A C atom (in C5H7O2; bonded to O and 2 C; one of 2 alike) of reacted acetylacetone (enol) (split into C5H7O2 (on Zr) and H (on O)) on bare (1̄11) surface of monoclinic ZrO₂ (coverage 0.75 per nm²) was studied in r2SCAN+rVV10 (remark: other products may be lower), where its bonded C–O distance equals 1.28 Å, its length of the shortest carbon–carbon bond equals 1.40 Å, its longest C–C bond equals 1.50 Å and its height z (z = 0 at the top heavy atom of the adsorbate-free surface) equals 2.0 Å. Within optB88-vdW//r2SCAN+rVV10, Hf(NO3)4 adsorbed on a full inhibitor layer of acetylacetone (enol) (bound by Hacac → C5H7O2* + ½ H2; 2.7 per nm²) on pristine W(110) (1.48 nm² cell) (remark: not checked against measurements) is found to have a non-dissociative adsorption energy (negative if bound) of -1.01 eV. the reaction OsOF₄(g) + e⁻ → OsF₄(g) + O⁻(g) was studied in B2GP-PLYP-D3(BJ)//ωB97X-D3(BJ) (remark: not checked against measurements; a ground state's spin is unsure), where its minimum energy thermochemically required for the reaction at 0 K equals 3.71 eV. the cleavage reaction N₂H₄(a) → 2 NH₂(a) on the NH-covered Rh(111) facet (4.0 NH per square nanometre) (1.01 nm² cell) was studied in optB88-vdW//rev-vdW-DF2 (remark: the same calculation in rev-vdW-DF2 missed its lab check on clean surfaces' barriers; any barrier to entering the layer is left out), where its transition-state energy referenced to the vapor-phase reactant equals -0.79 eV. Within harmonic transition-state theory on r2SCAN+rVV10//rev-vdW-DF2, CHCHCHC(ads) → CCHCHC(ads) + H(ads) on Al-terminated γ-TiAl(110) (remark: the same calculation in rev-vdW-DF2 missed its lab check on barriers; the slab's lower magnetic state isn't used) is found to have a log₁₀ of the forward rate constant kf (s⁻¹) at 200 °C of 7.7, a log₁₀ of the forward rate constant kf (s⁻¹) at 300 °C of 8.7, a log₁₀ of the forward rate constant kf (s⁻¹) at 400 °C of 9.4 and a log10(k_rev/s⁻¹) at 300 °C, per site at unit coverages of 4.5. Within RPBE + harmonic transition-state theory on rescaled r2SCAN geometries and vibrations, an excess fluorine atom in a-Ti₄₂Si₈N₅₀ (mean over cells, no tunneling) (remark: not checked against measurements; a most stable site has a host atom moved to another place, and a lower one may have been missed; mostly host atoms move at a saddle, so the prefactor is poor; for H in metallic glasses such barriers are mostly above the measured ones; a learned potential made the glass; may be off by several orders of magnitude) is found to have a decimal logarithm of diffusivity D in m²·s⁻¹ at T = 25 °C of -49.2, a decimal logarithm of diffusivity D in m²·s⁻¹ at T = 100 °C of -40.7 and a decimal logarithm of diffusivity D in m²·s⁻¹ at T = 400 °C of -25.7. Within collision-limit rate theory on PW6B95-D3(BJ)//ωB97X-D3(BJ), the gas-phase ligand exchange CuCl + BH3 → CuH + BH2Cl (remark: not checked against measurements; no saddle was found, and the real rate may be far lower) is found to have a log10 of the upper-bound bimolecular rate constant in cm³/(molecule·s) at 100 °C (high-pressure limit) of -11.6, a log10 of the upper-bound bimolecular rate constant in cm³/(molecule·s) at 200 °C (high-pressure limit) of -11.0, a log10 of the upper-bound bimolecular rate constant in cm³/(molecule·s) at 300 °C (high-pressure limit) of -10.6 and a log10 of the upper-bound bimolecular rate constant in cm³/(molecule·s) at 400 °C (high-pressure limit) of -10.4. An In atom (bonded to 5 O at 2.05 to 2.31 Å) in a-InGaZnO (In:Ga:Zn = 2:1:2) (defect-free, quenched sample 1) was studied in DFT (r2SCAN) (remark: such values missed their lab check, which had only other elements; a learned potential made the glass), where its nuclear quadrupole interaction constant C_Q(¹¹⁵In) equals -118 MHz and its electric field gradient asymmetry parameter equals 0.53.